{"compound": "the gas-phase reaction TaF5(NMe3) → TaF5 + NMe3", "method": "PBE0-D3(BJ)", "remark": "not checked against measurements", "bond dissociation enthalpy at 298 K [kJ/mol]": 125.4, "reaction entropy at 298 K and 1 bar [J/(mol K)]": 156}
{"compound": "cubic Al (aluminum)", "space_group": "Fm-3m, cubic", "system": "freestanding [100]-oriented nanowire, 2.35 nm in diameter,, 109 atoms/cell", "method": "PBEsol on rescaled r2SCAN geometries", "density of states at the Fermi level [states/(eV atom)]": 0.458}
{"compound": "a free-standing (0001) film of 2 cation layers cut from wurtzite (P63mc) ZnO", "system": "2×2 cell, with 2 × (F⁻ added on the positive face and H⁺ added on the negative face) per 36 Å² cell", "method": "one-shot HSE06 on r2SCAN+rVV10 orbitals and geometries", "remark": "not checked against measurements; sensitive to the arrangement of H; the k-mesh can miss a band edge", "electron affinity (from the bulk band edge, polarization's positive face) [eV]": 5.30, "electron affinity (from the bulk band edge, polarization's negative face) [eV]": 3.66}
{"compound": "SrPdCd2", "space_group": "Cmcm", "system": "r2SCAN structure, axes a < c < b", "method": "HSE06 hybrid DFT", "ballistic conductance per area (across the (111) plane) [×10¹⁵ S/m²]": 0.526}
{"compound": "aqueous reaction TiF3-NH2 + F⁻ (Ti–N cleavage, cluster model of an oxidized Ti nitride surface)", "system": "1 M etchant, 3 more waters treated explicitly, bond from the metal to the incoming group forms first", "method": "LC-ωPBE-D3(BJ)/SMD//B3LYP-D4", "remark": "this method missed its lab check; includes the metal's uptake of water; the metal may hold too few waters", "Gibbs energy of the reactant complex relative to the separated reactants (25 °C) [kJ/mol]": -81.5, "Gibbs energy of the first transition state relative to the separated reactants (Ti-F forms, 25 °C) [kJ/mol]": -55.1, "Gibbs energy of the intermediate relative to the separated reactants (with the bond whole and a new group other than water on the metal, 25 °C) [kJ/mol]": -117.4, "Gibbs energy of the second transition state relative to the separated reactants (Ti-N breaks, 25 °C) [kJ/mol]": -78.4, "Gibbs energy of the product complex relative to the separated reactants (25 °C) [kJ/mol]": -118.0}
{"compound": "InGaZnO4", "space_group": "P2/m", "system": "F on O's site next to interstitial F, with its cations ordered, in its lowest form at each charge", "method": "HSE06 hybrid DFT", "remark": "the supercell may bias an open shell's anisotropy; not checked against measurements", "change in formation energy at a hydrostatic volume change of -1.5% (charge +1, Fermi level at the valence band top) [meV]": 209, "change in formation energy at a hydrostatic volume change of +1.5% (charge +1, Fermi level at the valence band top) [meV]": -211, "change in formation energy at -2% biaxial strain in the (001) plane (charge +1, Fermi level at the valence band top) [meV]": 332, "change in formation energy at +2% biaxial strain in the (001) plane (charge +1, Fermi level at the valence band top) [meV]": -290, "change in formation energy at -1% strain under uniaxial stress along [100] (charge +1, Fermi level at the valence band top) [meV]": 42, "change in formation energy at +1% strain under uniaxial stress along [100] (charge +1, Fermi level at the valence band top) [meV]": -39}
{"compound": "aqueous cleavage of the Si-As bond of SiH2(OH)-AsH2 (a cluster model of arsenic-doped silicon) by water", "system": "direct pathway with no adduct intermediate, in pure water, 3 extra water molecules treated explicitly", "method": "ωB97M-V/SMD//B3LYP-D4", "remark": "this method missed its lab check; the change with temperature is unreliable", "Gibbs energy barrier at 80 °C (largest rise from the reactants or any minimum reached first) [kJ/mol]": 84.8, "log10 of the Eyring rate per bond in s⁻¹ (80 °C, in pure water)": 0.3, "Gibbs energy barrier at 160 °C (largest rise from the reactants or any minimum reached first) [kJ/mol]": 96.3, "log10 of the Eyring rate per bond in s⁻¹ (160 °C, in pure water)": 1.3}
{"compound": "Ti(CH3)Cl adsorbed on Al-terminated Al3Ti(110)", "method": "RPBE//rev-vdW-DF2", "remark": "the same calculation in rev-vdW-DF2 missed its lab check", "formation energy (against Ti(s), CH4(g), HCl(g) and H2(g)) [eV]": -0.97}
{"compound": "bond scission in CH2CH* to give CH2* and CH* on NiSi(010) with a mixed Ni–Si termination (axis convention b < a < c)", "method": "harmonic transition-state theory on rev-vdW-DF2", "remark": "this method missed its lab check on barriers; the surface itself rearranges; the barrier may be too low, as DFT didn't follow the whole path", "log10 of the forward rate constant in s⁻¹ (200 °C)": -1.8, "log10 of the forward rate constant in s⁻¹ (300 °C)": 0.8, "log10 of the forward rate constant in s⁻¹ (400 °C)": 2.6, "log10 of the backward rate constant in s⁻¹ (300 °C, per site at unit coverages)": -1.9}
{"compound": "amorphous InGaZnO_x (In/Ga/Zn molar ratio 5/1/6)", "system": "H atom (of a hydroxyl; nearest O at 0.968 and 2.09 Å; its O has Zn at 2.03 Å (which has 6 O), In at 2.16 Å (5 O)) at interstitial H (charge -1; as a hydroxyl; nearest metals Zn at 2.5 Å, In at 2.6 Å, In at 2.6 Å, Ga at 2.7 Å and Zn at 2.9 Å)", "method": "LAK on r2SCAN geometries", "remark": "such values missed their lab check, which had only other elements; a learned potential made the glass; it may ionize in a larger cell; metals trap two of the electrons, and in HSE06 such forms are almost never as stable as charge +1", "quadrupole coupling C_Q of ²H [MHz]": 0.287, "field-gradient asymmetry η": 0.05}
{"compound": "amorphous InGaZnO_x (In/Ga/Zn molar ratio 1/1/4)", "system": "Zn atom (bonded to 5 O; to 4 O without the defect; 2.43 Å from the defect) at interstitial H (charge +1; as a hydroxyl; nearest metals Zn at 2.3 Å, Zn at 2.4 Å, Zn at 2.4 Å, Zn at 2.6 Å and Zn at 2.7 Å)", "method": "HSE06 on r2SCAN geometries", "remark": "such values missed their lab check; a learned potential made the glass; includes a lasting rearrangement of the glass", "quadrupole coupling C_Q of ⁶⁷Zn [MHz]": -13.0}
{"compound": "zinc-blende silicon carbide", "system": "H_C center, charge state +3, free-carrier scattering neglected", "method": "HSE06 (partly with r2SCAN force constants) + T-matrix and Boltzmann transport", "remark": "the same calculation in r2SCAN missed its lab check on dopants that give free carriers; the defect's scattering is probably a little low; from a small supercell, whose images affect the defect strongly; rough, as an atom is too loosely held to be harmonic", "lattice thermal conductivity at 300 K (1e17 defects/cm³) [W/(m K)]": 537, "lattice thermal conductivity at 300 K (1e18 defects/cm³) [W/(m K)]": 507, "lattice thermal conductivity at 300 K (1e19 defects/cm³) [W/(m K)]": 384, "lattice thermal conductivity at 300 K (1e20 defects/cm³) [W/(m K)]": 186}
{"compound": "HNMe2 adsorbed on bare GaN(10-10)", "system": "coverage 1.01 per nm², intact", "method": "ωB97M-V//r2SCAN+rVV10", "remark": "not checked against measurements", "adsorption energy (negative if bound) [eV]": -2.03}
{"compound": "a-HfO2 on a-In2O3", "system": "O atom (bonded to 2 In at 2.19 to 2.22 Å and 2 Hf at 2.28 to 2.35 Å; 0.3 Å into the amorphous In2O3 from the interface) in a stack", "method": "r2SCAN ΔSCF on HSE06 geometries", "remark": "atoms' shifts narrowly missed their lab check; one small model of the interface", "core-level O 1s binding-energy shift (relative to the mean line inside the amorphous In2O3) [eV]": 0.32}
{"compound": "polar orthorhombic (Pca21) Hf0.5Zr0.5O2 with Tm on 18.8% of the cation sites and compensating vacancies on 4.69% of the O sites", "system": "stress-free, one quasi-random Hf13Zr13Tm6O61 cell", "method": "r2SCAN+rVV10", "remark": "the polar phase is strongly distorted", "mean static permittivity (at fixed strain)": 24.3, "static permittivity along the long axis a (at fixed strain)": 20.9, "static permittivity along b (at fixed strain)": 24.1, "static permittivity along the polar axis c (at fixed strain)": 28.0}
{"compound": "reactant complex (RC) for the addition reaction MoO2F2 + N2H4 → MoO(NH2NH)(OH)F2 in the gas phase", "system": "multiplicity = 1", "method": "r2SCAN-D4//ωB97X-D3(BJ)", "remark": "not checked against measurements", "enthalpy at 298 K relative to the separated reactants [kJ/mol]": -103.0}
{"compound": "monoclinic ordered Sc0.125Al0.875N", "space_group": "Cm, monoclinic", "system": "Ta_i center, alloy with ordered site occupancies", "method": "DD-RSH-CAM", "remark": "a lower state may be missing; this method missed its lab check", "highest stable charge [e]": 5, "lowest stable charge [e]": -2}
{"compound": "AlCl3/a-HfO2 (6.7 F nm⁻²)", "system": "not dissociated, surface concentration 0.84E14 cm-2", "method": "r2SCAN+rVV10", "remark": "one small patch, and a learned potential made the glass; the surface is metastable, as it has a lower form", "net Bader charge on the adsorbate [e]": 0.13, "vacuum level shift on adsorption [eV]": 0.06}
{"compound": "one Hf atom on free-standing pristine hexagonal bilayer SiO2", "system": "at its deepest site", "method": "r2SCAN+rVV10", "remark": "a lower state that displaces an atom of the sheet isn't counted", "distance from the sheet's mid-plane [Å]": 2.61, "Bader charge of Hf [e]": 1.33, "Hirshfeld moment of Hf [μB]": 1.59, "net spin moment [μB]": 2, "shortest Hf-O distance [Å]": 1.93, "shortest Hf-Si distance [Å]": 2.65}
{"compound": "amorphous GaZnO_x (Ga/Zn = 1/1)", "system": "O atom (bonded to 2 Ga and 1 Zn; 2.84 Å from the defect) at an O vacancy holding one H (charge -1; as H on metal; the missing O was bonded to 3 Ga; nearest metals Ga at 1.8 Å, Ga at 1.9 Å, Ga at 2.3 Å, Zn at 3.1 Å and Zn at 3.2 Å)", "method": "LAK on r2SCAN geometries", "remark": "such values missed their lab check; a learned potential made the glass; metals trap two of the electrons, and in HSE06 such forms are almost never as stable as charge +1", "quadrupole coupling C_Q of ¹⁷O [MHz]": 5.45}
{"compound": "bare Mo(110) surface", "system": "O atom (bonded to C, and to 2 Mo of the surface) of intact adsorbed HCOOH, adsorption density 0.89 nm⁻²", "method": "r2SCAN on r2SCAN+rVV10 geometries", "Bader charge of O (ground state) [e]": -1.17, "Bader charge of O (with the core hole, counting its charge) [e]": -0.76, "adsorbate's gain of Bader electrons with the core hole (which overstates the charge transfer)": 0.60}
{"compound": "lone Pd adatom on TiN(111) with a complete NH adlayer where the next N atoms would sit", "system": "non-reacted adsorption configuration", "method": "RPBE", "remark": "the same calculation in r2SCAN+rVV10 missed its lab check; an idealized termination", "binding energy against the free atom (positive if bound) [eV]": 0.53}
{"compound": "tetragonal (P42/nmc) Hf0.5Zr0.5O2 with V on 12.5% of the cation sites and N on 6.25% of the anion sites", "system": "stress-free, one quasi-random Hf14Zr14V4O60N4 cell", "method": "DFT-LDA", "remark": "the same calculation in r2SCAN+rVV10 missed its lab check; the tetragonal cell is distorted, and is tetragonal only on average", "energy relative to the polar Pca21 phase [meV per formula unit]": -5.5}
{"compound": "amorphous InGaZnO_x (In/Ga/Zn molar ratio 2/3/1)", "system": "Ga atom (bonded to 5 O; 3.50 Å from the defect) (the lower in coupling of 2 such) at an O vacancy (charge 0; the missing O was bonded to 1 In and 2 Ga; nearest metals Ga at 1.5 Å, Ga at 1.5 Å, In at 2.3 Å, Ga at 2.7 Å and Ga at 3.5 Å)", "method": "r2SCAN meta-GGA", "remark": "such values missed their lab check; a learned potential made the glass", "quadrupole coupling C_Q of ⁷¹Ga [MHz]": -17.9, "field-gradient asymmetry η": 0.30}